DFT results

1 ML H(fcc)/Ru(0001), surface Ru atom (bonded to 2 H and 9 Ru; level with the adsorbate-free surface's top heavy atom; one of 3 alike) beside reacted CH3 (turned into CH4 (with H from the slab, with no bond to the surface)), surface coverage 0.99 nm⁻² by r2SCAN on r2SCAN+rVV10 geometries (remark: other products may be lower) → Bader atomic charge q(Ru) in the electronic ground state 0.13 e, q_Bader(Ru) with the core hole (hole charge included) -0.18 e
gaseous tricarbonyl(2,3-dimethylbutadiene)ruthenium (Ru(dmbd)(CO)3), Ru atom (bonded to 7 C), free gas-phase molecule by r2SCAN on r2SCAN+rVV10 geometries → Bader atomic charge q(Ru) in the electronic ground state 0.74 e, q_Bader(Ru) with the core hole (hole charge included) 0.37 e
pristine RuAl (110) facet, surface Ru atom (bonded to 6 Al and 4 Ru, and to C and Al of the adsorbate; 0.2 Å above the adsorbate-free surface's top heavy atom) beside intact adsorbed AlEt3, surface coverage 1.00 nm⁻² by r2SCAN on r2SCAN+rVV10 geometries → Bader atomic charge q(Ru) in the electronic ground state -1.92 e, q_Bader(Ru) with the core hole (hole charge included) -1.68 e
added Ru atom in a-TiO2, charge state 0, averaged over cells by r2SCAN (remark: a learned potential made the glass; a saddle is unconfirmed) → Q_Bader(Ru) at the saddle point of the migration path 0.69 e, N↑ − N↓ at the saddle point of migration 0 Bohr magnetons, distance between Ru and the closest neighboring atom in the activated state of migration 1.99 Å, glass strain energy at the top of the migration barrier 1.97 eV
amorphous Si3N4 with 4.3 NH2 and 4.3 NH per nm², Ru atom (in C9H10O2Ru; bonded to 8 C) of reacted RuCpEt(CO)2 (inserted into a surface Si-N bond), coverage 0.86 per nm² by r2SCAN on r2SCAN+rVV10 geometries (remark: one small patch, and a learned potential made the glass; the surface is metastable, as it has a lower form; other products may be lower) → Bader atomic charge q(Ru) in the electronic ground state 0.72 e, q_Bader(Ru) with the core hole (hole charge included) 0.39 e, number of electrons gained by the adsorbate on core-hole formation from Bader analysis, which overestimates the charge transfer 0.20
an extra Ru atom in amorphous Ta50Si20N30, relaxed from the largest voids, mean over sites by r2SCAN (remark: a learned potential made the glass) → Bader effective charge of Ru at its stable site, positive for electron loss -0.92 e, atomic volume of Ru at its relaxed site from Bader analysis 18.6 Å^3, on-site magnetic moment of ruthenium in its relaxed configuration 0.0 Bohr magnetons, separation of the ruthenium atom from its closest neighbor in the relaxed state 2.24 Å
excess Ru atom in borophosphosilicate glass with B/Si = 3/14 and P/Si = 2/14, charge state 0, averaged over cells by r2SCAN (remark: the glass is a bond-switching model) → Q_Bader(Ru) at the saddle point of the migration path 0.32 e, N↑ − N↓ at the saddle point of migration 2 Bohr magnetons, distance between Ru and the closest neighboring atom in the activated state of migration 2.09 Å, glass strain energy at the top of the migration barrier 1.24 eV
bare W(110) surface, Ru atom (bonded to 7 C, and to W of the surface) of intact adsorbed tricarbonyl(2,3-dimethylbutadiene)ruthenium, surface coverage 0.88 nm⁻² by r2SCAN on r2SCAN+rVV10 geometries (remark: at best metastable, as a reacted form is lower) → Bader atomic charge q(Ru) in the electronic ground state 0.61 e, q_Bader(Ru) with the core hole (hole charge included) 0.22 e, number of electrons gained by the adsorbate on core-hole formation from Bader analysis, which overestimates the charge transfer 0.95
an extra Ru atom in amorphous W2C, relaxed from the largest voids, mean over sites by r2SCAN (remark: a learned potential made the glass) → net atomic charge of Ru from Bader analysis, saddle point of the easiest hop -0.16 e, volume assigned to ruthenium by Bader partitioning at the transition state of the lowest-activation-energy hop 14.9 Å^3, Ru magmom at the transition state of the easiest hop 0.0 Bohr magnetons, Ru nearest-neighbor distance in the transition state of the easiest hop 2.04 Å
bare Cu(111) surface, Ru atom (bonded to 4 O, and to Cu of the surface) of intact adsorbed RuO4, surface coverage 1.14 nm⁻² by r2SCAN on r2SCAN+rVV10 geometries → Bader atomic charge q(Ru) in the electronic ground state 1.68 e, q_Bader(Ru) with the core hole (hole charge included) 1.27 e, number of electrons gained by the adsorbate on core-hole formation from Bader analysis, which overestimates the charge transfer 1.05
single Ru atom on unsupported 1H-phase MoSe2 monolayer with one substitutional O at an upper-face Se site, at the site where it settles coming from above by r2SCAN+rVV10 → Bader effective charge of Ru, positive for electron loss 0.37 e, μ_Ru (Hirshfeld) 1.47 Bohr magnetons, total spin moment M_tot 2 Bohr magnetons, minimum Ru–O separation 2.15 Å, minimum Ru–Se separation 2.38 Å, minimum Ru–Mo separation 2.56 Å
bare Al(111), Ru atom (in C8H10O2Ru; bonded to 6 C, and to 3 Al of the surface) of the adsorbed product of the step Ru(dmbd)(CO)3 → Ru(dmbd)(CO)2* + CO* (dmbd = 2,3-dimethylbutadiene), coverage 0.91 per nm² by r2SCAN on r2SCAN+rVV10 geometries (remark: the product may have lower forms) → Bader atomic charge q(Ru) in the electronic ground state 0.02 e, q_Bader(Ru) with the core hole (hole charge included) -0.19 e, number of electrons gained by the adsorbate on core-hole formation from Bader analysis, which overestimates the charge transfer 0.79